Calculated properties

Si, Pt–Sn defect pair (Pt_Si–Sn_Si), charge -1, spin 1/2, about C1 symmetry, nucleus: Si with 4 Si at 2.36 to 2.37 Å, 3.83 Å from the atom with the most spin, mean of 2 alike by HSE06 (remark: sensitive to the k-mesh; rough, as it's sensitive to the k-mesh; the isotropic part lacks core polarization) => isotropic part of the ²⁹Si hyperfine tensor -34.2 MHz, ²⁹Si anisotropic hyperfine parameter b (with A∥ = a + 2b) -3.64 MHz
4H-CSi (space group P6₃mc), Au incorporated on the Si sublattice (Au_Si), 4H polytype, charge -2, spin 1/2, on the hexagonal site of Si, about Cs symmetry, nucleus: Si with 4 C at 1.80 to 1.90 Å, 3.12 Å from the atom with the most spin, mean of 2 alike by PBEsol on HSE06 geometries (remark: the isotropic part lacks core polarization) => isotropic part of the ²⁹Si hyperfine tensor -10.1 MHz, ²⁹Si anisotropic hyperfine parameter b (with A∥ = a + 2b) -0.77 MHz